Simulation summary

DFT (LDA) predicts that ordered In₀.₅Ga₀.₅As₀.₅Sb₀.₅ (R3m, No. 160) ((0001)-plane biaxial strain: -1.5%) has a DOS near EF (about ±0.2 eV) of 0.125 states/eV per atom, a strain energy Es of 4.210 meV per atom and an average in-plane normal stress (+ tensile, − compressive) of -1.581 GPa. r2SCAN+rVV10 predicts that AlPN₂ (P-6m2, No. 187) (at the lattice parameters of AlBN₂) has a DOS near EF (about ±0.2 eV) of 0.295 states/eV per atom and a Fermi velocity averaged over the Fermi surface of 7.238 10⁵ m/s. LAK gives Pt₂Mn₃Fe₅ (R-3m, No. 166) a DOS near EF (about ±0.2 eV) of 0.608 states/eV per atom, a spin polarization around the Fermi energy of -64.97 % and a largest on-site spin moment of 3.343 μ_B. DFT-PBEsol gives PdPtSi₂ (Pmc2₁, No. 26) a DOS near EF (about ±0.2 eV) of 0.241 states/eV per atom. DFT (LDA) predicts that Sb₃In₂ (P-3m1, No. 164) has a DOS near EF (about ±0.2 eV) of 0.486 states/eV per atom. DFT (LDA) gives Ag₃Au (Cmmm, No. 65) (-1.5% strain applied along the [001] axis) a DOS near EF (about ±0.2 eV) of 0.263 states/eV per atom. DFT (r2SCAN) predicts that LaKSi₄ (Pmmm, No. 47) has a DOS near EF (about ±0.2 eV) of 0.399 states/eV per atom. WC predicts that Ag₃IrTi₄ (P4/mmm, No. 123) (at the lattice parameters of Ti₄IrCu₃) has a DOS near EF (about ±0.2 eV) of 1.134 states/eV per atom.